{"formula": "HfO2/Ge(001) stack", "case": "interface 1, the upper (001) face of Ge against HfO2", "xc": "HISS", "remark": "one small model of the interface; the same calculation in HSE06 missed its lab check", "VBO, Ge relative to a-HfO2, Ev(Ge) − Ev(a-HfO2) [eV]": 2.20, "height of the amorphous HfO2 conduction band edge above that of Ge [eV]": 3.22}
{"formula": "Mo(CH2CHCHCH2)2 on Mo(110)", "xc": "r2SCAN+rVV10//rev-vdW-DF2", "remark": "the same calculation in rev-vdW-DF2 missed its lab check", "E_f [reference phases: Mo(s), CH4(g), H2(g)] [eV]": 5.47}
{"formula": "gaseous Co(SiCl3)(CO)4", "case": "name: tetracarbonyl(trichlorosilyl)cobalt", "xc": "ωB97M-V//ωB97X-D3(BJ)", "Co 3d character of the excess-electron orbital in the relaxed anion [%]": 31, "C 2p character of the excess-electron orbital in the relaxed anion [%]": 24, "O 2p character of the excess-electron orbital in the relaxed anion [%]": 14, "C 2s character of the excess-electron orbital in the relaxed anion [%]": 10, "Si 3s character of the excess-electron orbital in the relaxed anion [%]": 8, "Cl 3p character of the excess-electron orbital in the relaxed anion [%]": 5}
{"formula": "dried a-SiO2 slab with a free OH coverage of 1.4 nm⁻² and strained Si exposed at the surface", "case": "C atom (in C7H6O; bonded to H, O and C, and to O of the surface) of reacted benzaldehyde (inserted into a surface Si-O bond), at a coverage of 0.69/nm²", "xc": "r2SCAN ΔSCF on r2SCAN+rVV10 geometries", "remark": "not checked against measurements; one small patch, and a learned potential made the glass; the surface is metastable, as it has a lower form; other products may be lower", "core-level C 1s binding-energy shift (relative to C bonded to H, O and C in gaseous benzaldehyde) [eV]": 0.77, "initial-state part of the C 1s shift (relative to C bonded to H, O and C in gaseous benzaldehyde) [eV]": 1.50, "final-state (screening) part of the C 1s shift (relative to C bonded to H, O and C in gaseous benzaldehyde) [eV]": -0.73}
{"formula": "the reaction Rh(EtCp)(cod)* → Rh(cyclo[CH2CH2CHCHCH2CHCHCH])(EtCp)* + H* on Rh(111)", "case": "cod: 1,5-cyclooctadiene", "xc": "optB88-vdW//rev-vdW-DF2", "remark": "this method puts whole depositions too far uphill", "energy change of the surface reaction, each species adsorbed on its own [eV]": -1.59}
{"formula": "monoclinic HfO2", "sg": "P21/c", "case": "Ru on Hf's site, net spin 1 μB at charge -1 and 0 μB at charge -2", "xc": "HISS + one-dimensional multiphonon theory with HSE06 coupling", "remark": "depends on where the coupling is taken; such values missed their lab check badly, and real capture can be far faster", "direct nonradiative multiphonon electron capture cross section at room temperature, initial charge state -1 [cm²]": 1.3e-23}
{"formula": "MeCN adsorbed on bare Cu(111)", "case": "molecular adsorbate, areal density 1.14 nm⁻²", "xc": "vdW-DF2", "shortest N_ads–Cu_surf bond distance [Å]": 2.18}
{"formula": "LaNi2Si", "sg": "R-3m, #166", "case": "crystal structure from r2SCAN", "xc": "LAK + Boltzmann transport with a constant mean free path", "remark": "the same calculation in r2SCAN missed its lab check; so anisotropic that a polycrystal's value can lie far from the mean", "initial slope dρ_H/dB of the ordinary Hall resistivity for B ∥ a at 295 K (negative if electron-like) [×10⁻¹⁰ m³/C]": 2.48, "295 K low-field ordinary Hall coefficient (B along c, electrons negative, holes positive) [×10⁻¹⁰ m³/C]": 3.24, "orientationally averaged weak-field ordinary Hall coefficient at 295 K [×10⁻¹⁰ m³/C]": 2.73}
{"formula": "gas-phase reaction Ru(nacnac)2 → Ru(nacnac) + nacnac", "case": "nacnac: N,N'-dimethyl-2,4-pentanediiminato", "xc": "a collision-limit estimate on ωB97M-V//PBE0-D3(BJ)", "remark": "not checked against measurements; a ground state's spin is unsure", "common logarithm of an upper bound on the high-pressure-limit rate constant in s⁻¹ at 200 °C": -22.4, "common logarithm of an upper bound on the high-pressure-limit rate constant in s⁻¹ at 300 °C": -14.6, "common logarithm of an upper bound on the high-pressure-limit rate constant in s⁻¹ at 400 °C": -9.1}
{"formula": "oxygen vacancy (V_O) in amorphous indium zinc oxide with In:Zn = 1:3", "case": "EF − E_CBM = 0, Δμ = 0 with respect to ½O2", "xc": "hybrid DFT (HSE06)", "remark": "a learned potential made the glass; not checked against measurements", "standard deviation over samples of the formation energy at the most stable site, charge +2 [eV]": 0.35, "standard deviation over samples of the formation energy at the most stable site, charge 0 [eV]": 0.31}
{"formula": "an O vacancy with added 2 H near the interface of amorphous Al2O3 on bixbyite In2O3(001)", "case": "0.0 Å into the bixbyite In2O3 from interface 1", "xc": "hybrid DFT (HSE06)", "remark": "one site in one model; not checked against measurements", "binding energy (positive if bound) relative to 2 separate atoms of interstitial H 7.3 Å into the bixbyite In2O3 (Fermi level at the CBM of bixbyite In2O3) [eV]": 0.35}
{"formula": "amorphous mixed oxide of indium, gallium and zinc in the atomic proportions 4:1:1", "case": "O atom (bonded to 2 In and 1 Ga; 3.14 Å from the defect) at interstitial H (charge +1; as a hydroxyl; nearest metals In at 2.4 Å, In at 2.8 Å, In at 2.8 Å, In at 2.9 Å and Ga at 3.0 Å)", "xc": "HSE06 on r2SCAN geometries", "remark": "such values missed their lab check; a learned potential made the glass", "¹⁷O quadrupolar coupling constant C_Q [MHz]": 5.49}
{"formula": "initially bare TiN(100), after adsorbing 1.4 H per nm²", "case": "removal of one surface atom as TiH(g), 0.71 nm² cell", "xc": "RPBE//r2SCAN+rVV10", "remark": "not checked against measurements; an upper bound", "E_rem, lowest value among the sites found, any ligands sourced from the surface [eV]": 7.24}
{"formula": "AlN, layered hexagonal, buckling suppressed by constraint, cation-site dopants Zn (25%) and V (12.5%)", "case": "stress-free, Al30Zn12V6N48 SQS supercell, one configuration", "xc": "DFT (PBEsol)", "remark": "the same calculation in HSE06 missed its lab check", "calculated bandgap (counting any defect levels) [eV]": 0.12}
{"formula": "amorphous Al2O3 with 7.2 OH per 100 Å² of surface", "case": "MoO2Cl2 adsorbed on a full inhibitor layer of isopropanol (bound by iPrOH + OH* → C3H7O* + H2O; 3.6 per nm²), 1.11 nm² periodic slab, gas held at 10 Pa", "xc": "transition-state theory on ωB97M-V//r2SCAN+rVV10", "remark": "not checked against measurements; one patch of a glass that a learned potential made; the slab has a lower form; with estimated vibrations", "log10 of the equilibrium fractional coverage of the molecular (non-dissociated) precursor state at 400 °C, ignoring its reactions": -9.5}
{"formula": "*CH2CH2OH → *CHCH2OH + *H over Co(0001)", "xc": "r2SCAN+rVV10//rev-vdW-DF2", "remark": "the same calculation in rev-vdW-DF2 missed its lab check", "activation energy (Ea) relative to the adsorbed reactant state [eV]": 0.59}